cyclopentadiene dehydrogenation (CpH* → (Cp)* + H*) on Ru(10-15) was studied in harmonic transition-state theory on r2SCAN+rVV10//rev-vdW-DF2 (remark: the same calculation in rev-vdW-DF2 missed its lab check on barriers), where its log10 of the forward rate constant in s⁻¹ (200 °C) equals 9.1, its log10 of the forward rate constant in s⁻¹ (300 °C) equals 9.7, its log10 of the forward rate constant in s⁻¹ (400 °C) equals 10.2, its log10 of the backward rate constant in s⁻¹ (300 °C, per site at unit coverages) equals 3.5 and its log10 of the reaction probability per collision from the gas (300 °C) equals 0.0.
Within harmonic transition-state theory on rev-vdW-DF2, the reaction Mo(CH2CHCH2)Cp(CO)2* → Mo(CH2CHCH2)Cp(CO)* + CO* on Mo(110) precovered with 1.1 (Cp) per nm² (surface cell area 1.75 nm²) (remark: this method missed its lab check on clean surfaces' barriers; it may split as it lands; may be too fast, as any rise to the separated fragments isn't counted) is found to have a log10 of the forward rate constant in s⁻¹ (200 °C) of 9.3, a log10 of the forward rate constant in s⁻¹ (300 °C) of 9.8 and a log10 of the forward rate constant in s⁻¹ (400 °C) of 10.3.